RPA@r²SCAN run on V4Al3 (I4/mmm) finished: formation energy = -0.21 eV/atom
DFT (PBEsol) run on InLaS2 (R-3m) finished: formation energy = -0.72 eV/atom
SCAN run on Cu1 Hf1 In1 Ir1 (F-43m) (remark: doubtful: it includes the strain energy of another functional's geometry) finished: formation energy = -0.53 eV/atom
rev-vdW-DF2 run on Hf3 Se7 Te1 Zr1 (P3m1) finished: formation energy = -1.29 eV/atom
SOGGA run on C6H8I2N2Ni (P2/c) (remark: doubtful: it includes the strain energy of another functional's geometry) finished: formation energy = -0.17 eV/atom
MACE-MPA-0 (machine-learned potential) run on Bi1 Na2 O4 Y1 (P2/m) finished: formation energy = -2.19 eV/atom
OFR2 run on Al3 Au2 Ga1 Ti2 (Fmmm) (remark: doubtful: it includes the strain energy of another functional's geometry) finished: formation energy = -0.49 eV/atom
r2SCAN meta-GGA run on Al3 La2 Ni4 Zn1 (P-4m2) finished: formation energy = -0.47 eV/atom